Calculations on CaInSn2 [P4/mmm] with r2SCAN yield a calculated density of 6.19 g/cm3, an energy above the lowest-energy combination of other phases of 47 meV per atom, an atomisation energy per atom of 3.13 eV atom⁻¹ and a total DOS at the Fermi energy of 0.43 per eV per atom.